First-principles data

Q: What does r2SCAN with semicore states give for an O atom (bonded to 1 In, 1 Ga and 2 Zn at 1.84 to 2.20 Å) in amorphous InGaZnO4 (cooled at 3 K/ps) (defect-free, quenched sample 5) (remark: such values missed their lab check; a learned potential made the glass)?
A: The oxygen-17 quadrupolar coupling C_Q is -2.16 MHz.

Task: estimate the r2SCAN result for an O atom (bonded to 1 In, 1 Ga and 2 Zn at 1.92 to 2.18 Å) in amorphous In-Ga-Zn oxide (In:Ga:Zn = 4:1:1) (defect-free, quenched sample 3) (remark: such values missed their lab check; a learned potential made the glass).
Answer: oxygen-17 quadrupolar coupling C_Q -1.84 MHz and quadrupole asymmetry parameter η 0.76

Q: What does LAK on r2SCAN geometries give for an O atom (bonded to 2 In, 1 Ga and 1 Zn; 2.77 Å from the defect) at an O vacancy holding one H (charge +1; as H on metal; the missing O was bonded to 2 In and 2 Zn; nearest metals In at 2.0 Å, Zn at 2.2 Å, In at 2.3 Å, Zn at 2.6 Å and In at 3.4 Å) in amorphous In-Ga-Zn oxide (In:Ga:Zn = 4:2:3) (remark: such values missed their lab check; a learned potential made the glass)?
A: The oxygen-17 quadrupolar coupling C_Q is 3.29 MHz.

Q: What does r2SCAN give for an O atom (bonded to 2 In and 2 Zn; 3.86 Å from the defect) at an O vacancy holding one H (charge -1; as H on metal; the missing O was bonded to 3 In and 1 Zn; nearest metals Zn at 1.8 Å, In at 1.8 Å, In at 2.2 Å, Zn at 2.9 Å and In at 3.2 Å) in a-InZnO (In:Zn = 2:1) (remark: such values missed their lab check; a learned potential made the glass; it may ionize in a larger cell; metals trap two of the electrons, and in HSE06 such forms are almost never as stable as charge +1)?
A: The oxygen-17 quadrupolar coupling C_Q is 2.27 MHz and the quadrupole asymmetry parameter η is 0.45.

Q: What does LAK on r2SCAN geometries give for an O atom (bonded to 2 In and 2 Zn; 3.47 Å from the defect) at interstitial H (charge -1; as a hydroxyl; nearest metals Zn at 2.3 Å, In at 2.6 Å, In at 2.8 Å, Zn at 2.9 Å and In at 2.9 Å) in a-In–Ga–Zn–O with cation ratio In:Ga:Zn = 5:1:6 (remark: such values missed their lab check; a learned potential made the glass; it may ionize in a larger cell; metals trap two of the electrons, and in HSE06 such forms are almost never as stable as charge +1)?
A: The oxygen-17 quadrupolar coupling C_Q is 2.89 MHz.

Q: What does r2SCAN give for an O atom (bonded to 1 In and 3 Zn; 1.82 Å from the defect) at an O vacancy (charge +2; the missing O was bonded to 2 In and 2 Zn; nearest metals In at 1.6 Å, Zn at 2.8 Å, In at 2.8 Å, Zn at 3.2 Å and Zn at 3.2 Å) in a-InZnO (In:Zn = 1:3) (remark: such values missed their lab check; a learned potential made the glass; includes a lasting rearrangement of the glass; the sign means little, as η is near 1)?
A: The oxygen-17 quadrupolar coupling C_Q is 4.15 MHz and the quadrupole asymmetry parameter η is 0.99.

Task: estimate the LAK on r2SCAN geometries result for an O atom (bonded to 2 In and 1 Zn; 3.59 Å from the defect) at interstitial H (charge +1; as a hydroxyl; nearest metals Zn at 2.3 Å, Ga at 2.4 Å, Zn at 2.9 Å, Zn at 3.0 Å and In at 3.0 Å) in amorphous In-Ga-Zn oxide (In:Ga:Zn = 2:1:1) (remark: such values missed their lab check; a learned potential made the glass; the structure isn't a minimum in HSE06).
Answer: oxygen-17 quadrupolar coupling C_Q 3.35 MHz

Q: What does r2SCAN give for an O atom (bonded to 3 In and 1 Ga; 3.63 Å from the defect) at an O vacancy holding two H (charge 0; as two H on metals; the missing O was bonded to 4 In; nearest metals In at 2.1 Å, In at 2.2 Å, In at 2.6 Å, In at 2.6 Å and In at 3.5 Å) in amorphous In-Ga oxide (In:Ga = 2:1) (remark: such values missed their lab check; a learned potential made the glass)?
A: The oxygen-17 quadrupolar coupling C_Q is 2.55 MHz and the quadrupole asymmetry parameter η is 0.85.

Task: estimate the HSE06 on r2SCAN geometries result for an O atom (bonded to 1 In and 2 Ga; 1.74 Å from the defect) at interstitial H (charge -1; as a hydroxyl; nearest metals Zn at 2.4 Å, In at 2.7 Å, In at 2.8 Å, Ga at 2.8 Å and Ga at 3.0 Å) in a-In–Ga–Zn–O with cation ratio In:Ga:Zn = 1:3:2 (remark: such values missed their lab check; a learned potential made the glass; it may ionize in a larger cell; metals trap two of the electrons, and in HSE06 such forms are almost never as stable as charge +1; the sign means little, as η is near 1).
Answer: oxygen-17 quadrupolar coupling C_Q -3.72 MHz

Q: What does r2SCAN give for an O atom (bonded to 3 Ga; 2.83 Å from the defect) at an O vacancy (charge +2; the missing O was bonded to 1 In, 1 Ga and 2 Zn; nearest metals Zn at 1.7 Å, Zn at 2.1 Å, Ga at 2.3 Å, In at 2.7 Å and Zn at 3.1 Å) in a-In–Ga–Zn–O with cation ratio In:Ga:Zn = 1:1:4 (remark: such values missed their lab check; a learned potential made the glass)?
A: The oxygen-17 quadrupolar coupling C_Q is 5.70 MHz and the quadrupole asymmetry parameter η is 0.38.

Q: What does HSE06 on r2SCAN geometries give for an O atom (bonded to 3 In and 1 Ga; 2.85 Å from the defect) at an O vacancy (charge 0; the missing O was bonded to 2 In, 1 Ga and 1 Zn; nearest metals Zn at 1.5 Å, In at 1.9 Å, Ga at 2.5 Å, In at 2.6 Å and Zn at 3.1 Å) in a-In–Ga–Zn–O with cation ratio In:Ga:Zn = 2:1:2 (remark: such values missed their lab check; a learned potential made the glass)?
A: The oxygen-17 quadrupolar coupling C_Q is -1.71 MHz.

Q: What does LAK on r2SCAN geometries give for an O atom (bonded to 2 In and 1 Ga; to 2 In and 2 Ga without the defect; 3.87 Å from the defect) at an O vacancy holding two H (charge +2; as one H on metal and a hydroxyl; the missing O was bonded to 2 In and 1 Ga; nearest metals Ga at 1.9 Å, In at 2.3 Å, In at 2.3 Å, Ga at 3.6 Å and In at 3.7 Å) in amorphous In-Ga oxide (In:Ga = 1:1) (remark: such values missed their lab check; a learned potential made the glass)?
A: The oxygen-17 quadrupolar coupling C_Q is 4.86 MHz.

Task: estimate the r2SCAN result for an O atom (bonded to 3 In and 1 Zn at 1.94 to 2.41 Å) in a-In–Ga–Zn–O with cation ratio In:Ga:Zn = 3:2:1 (quenched structure 2, no defects) (remark: such values missed their lab check; a learned potential made the glass).
Answer: oxygen-17 quadrupolar coupling C_Q 2.42 MHz and quadrupole asymmetry parameter η 0.83

Q: What does r2SCAN give for an O atom (bonded to 3 In and 1 Ga; 3.77 Å from the defect) at interstitial H (charge +1; as a hydroxyl; nearest metals Zn at 2.4 Å, In at 2.6 Å, Ga at 2.7 Å, In at 3.1 Å and In at 3.1 Å) in a-In–Ga–Zn–O with cation ratio In:Ga:Zn = 3:1:1 (remark: such values missed their lab check; a learned potential made the glass)?
A: The oxygen-17 quadrupolar coupling C_Q is 2.72 MHz and the quadrupole asymmetry parameter η is 0.35.

Q: What does LAK on r2SCAN geometries give for an O atom (bonded to 1 In, 1 Ga and 1 Zn at 1.84 to 2.05 Å) (the higher in coupling of 2 such) in a-In–Ga–Zn–O with cation ratio In:Ga:Zn = 2:2:1 (quenched structure 6, no defects) (remark: such values missed their lab check; a learned potential made the glass)?
A: The oxygen-17 quadrupolar coupling C_Q is 5.10 MHz.

Task: estimate the HSE06 on r2SCAN geometries result for an O atom (bonded to 2 In, 1 Ga and 1 Zn; 3.58 Å from the defect) at an O vacancy holding one H (charge +1; as H on metal; the missing O was bonded to 2 In, 1 Ga and 1 Zn; nearest metals In at 2.1 Å, Zn at 2.2 Å, In at 2.2 Å, Ga at 2.4 Å and In at 3.6 Å) in a-In–Ga–Zn–O with cation ratio In:Ga:Zn = 10:1:1 (remark: such values missed their lab check; a learned potential made the glass).
Answer: oxygen-17 quadrupolar coupling C_Q 3.13 MHz

Task: estimate the HSE06 on r2SCAN geometries result for an O atom (bonded to 1 Ga and 3 Zn; 3.17 Å from the defect) at an O vacancy holding two H (charge +2; as one H on metal and a hydroxyl; the missing O was bonded to 1 Ga and 3 Zn; nearest metals Ga at 1.8 Å, Zn at 2.1 Å, Zn at 2.3 Å, Zn at 2.8 Å and Zn at 3.3 Å) in amorphous In-Ga-Zn oxide (In:Ga:Zn = 1:3:6) (remark: such values missed their lab check; a learned potential made the glass; the structure isn't a minimum in HSE06).
Answer: oxygen-17 quadrupolar coupling C_Q -2.83 MHz

Task: estimate the r2SCAN with semicore states result for an O atom (bonded to 3 In and 1 Zn at 2.03 to 2.23 Å) in a-InZnO (In:Zn = 5:1) (quenched structure 2, no defects) (remark: such values missed their lab check; a learned potential made the glass).
Answer: oxygen-17 quadrupolar coupling C_Q -1.17 MHz

Task: estimate the LAK on r2SCAN geometries result for an O atom (neighbours Ga at 1.84 Å (which has 4 O), Ga at 1.85 Å (3 O), In at 2.13 Å (6 O); 2.73 Å from the defect) at an O vacancy holding one H (charge +1; as H on metal; the missing O was bonded to 2 Ga and 1 Zn; nearest metals Ga at 1.8 Å, Ga at 2.1 Å, Ga at 3.2 Å, Zn at 3.4 Å and Zn at 3.4 Å) in a-In–Ga–Zn–O with cation ratio In:Ga:Zn = 1:1:2 (remark: such values missed their lab check; a learned potential made the glass; includes a lasting rearrangement of the glass).
Answer: oxygen-17 quadrupolar coupling C_Q 5.61 MHz and quadrupole asymmetry parameter η 0.25

Q: What does LAK on r2SCAN geometries give for an O atom (bonded to 1 Ga and 3 Zn; 3.30 Å from the defect) at an O vacancy (charge +2; the missing O was bonded to 4 Zn; nearest metals Zn at 2.1 Å, Zn at 2.4 Å, Zn at 2.5 Å, Zn at 2.9 Å and Ga at 3.0 Å) in a-GaZnO (Ga:Zn = 1:2) (remark: such values missed their lab check; a learned potential made the glass; includes a lasting rearrangement of the glass)?
A: The oxygen-17 quadrupolar coupling C_Q is 1.66 MHz.

Q: What does LAK on r2SCAN geometries give for an O atom (bonded to 3 Ga; 3.86 Å from the defect) at an O vacancy (charge +2; the missing O was bonded to 3 Ga; nearest metals Ga at 2.1 Å, Ga at 2.1 Å, Ga at 2.3 Å, Ga at 2.7 Å and Ga at 3.1 Å) in Ga2O3 in the amorphous state (remark: such values missed their lab check; a learned potential made the glass)?
A: The oxygen-17 quadrupolar coupling C_Q is 6.65 MHz.

Task: estimate the r2SCAN result for an O atom (bonded to 4 Zn; 3.78 Å from the defect) at an O vacancy holding two H (charge +2; as one H on metal and a hydroxyl; the missing O was bonded to 3 In; nearest metals In at 2.1 Å, In at 2.2 Å, In at 2.9 Å, Zn at 3.5 Å and In at 3.6 Å) in a-InZnO (In:Zn = 1:5) (remark: such values missed their lab check; a learned potential made the glass).
Answer: oxygen-17 quadrupolar coupling C_Q 1.72 MHz and quadrupole asymmetry parameter η 0.64

Task: estimate the r2SCAN result for an O atom (bonded to 1 In and 2 Ga at 1.83 to 2.19 Å) in a-InGaO (In:Ga = 1:2) (quenched structure 2, no defects) (remark: such values missed their lab check; a learned potential made the glass).
Answer: oxygen-17 quadrupolar coupling C_Q -4.93 MHz and quadrupole asymmetry parameter η 0.79

Q: What does LAK on r2SCAN geometries give for an O atom (bonded to 2 Ga and 1 Zn; 3.13 Å from the defect) at interstitial H (charge -1; as a hydroxyl; nearest metals Ga at 2.5 Å, Ga at 2.6 Å, Ga at 2.6 Å, Ga at 2.7 Å and Ga at 2.8 Å) in a-GaZnO (Ga:Zn = 5:1) (remark: such values missed their lab check; a learned potential made the glass; metals trap two of the electrons, and in HSE06 such forms are almost never as stable as charge +1)?
A: The oxygen-17 quadrupolar coupling C_Q is 4.79 MHz.

Q: What does HSE06 on r2SCAN geometries give for an O atom (bonded to 3 In; 2.65 Å from the defect) at interstitial H (charge +1; as a hydroxyl; nearest metals In at 2.6 Å, In at 2.6 Å, In at 2.7 Å, In at 3.1 Å and In at 3.3 Å) in In2O3 in the amorphous state (remark: such values missed their lab check; a learned potential made the glass)?
A: The oxygen-17 quadrupolar coupling C_Q is 5.28 MHz.

Task: estimate the r2SCAN result for an O atom (bonded to 2 Ga and 2 Zn; 2.87 Å from the defect) at an O vacancy (charge +2; the missing O was bonded to 1 Ga and 3 Zn; nearest metals Zn at 2.0 Å, Zn at 2.3 Å, Zn at 2.5 Å, Ga at 3.2 Å and Ga at 3.2 Å) in amorphous Ga-Zn oxide (Ga:Zn = 1:1) (remark: such values missed their lab check; a learned potential made the glass; includes a lasting rearrangement of the glass).
Answer: oxygen-17 quadrupolar coupling C_Q 2.70 MHz and quadrupole asymmetry parameter η 0.40

Task: estimate the r2SCAN result for an O atom (bonded to 3 In at 2.08 to 2.21 Å) in a-InGaO (In:Ga = 3:1) (quenched structure 2, no defects) (remark: such values missed their lab check; a learned potential made the glass).
Answer: oxygen-17 quadrupolar coupling C_Q 5.08 MHz and quadrupole asymmetry parameter η 0.14

Q: What does HSE06 on r2SCAN geometries give for an O atom (bonded to 3 In and 1 Zn at 1.99 to 2.24 Å) in a-In–Ga–Zn–O with cation ratio In:Ga:Zn = 3:1:2 (quenched structure 3, no defects) (remark: such values missed their lab check; a learned potential made the glass)?
A: The oxygen-17 quadrupolar coupling C_Q is 2.68 MHz.

Task: estimate the LAK on r2SCAN geometries result for an O atom (bonded to 2 In and 1 Zn; 2.81 Å from the defect) at interstitial H (charge -1; as H on metal; nearest metals In at 2.0 Å, In at 2.0 Å, Zn at 2.4 Å, Zn at 2.8 Å and In at 3.6 Å) in amorphous In-Ga-Zn oxide (In:Ga:Zn = 5:1:3) (remark: such values missed their lab check; a learned potential made the glass; usually not the lowest form at this charge).
Answer: oxygen-17 quadrupolar coupling C_Q 5.37 MHz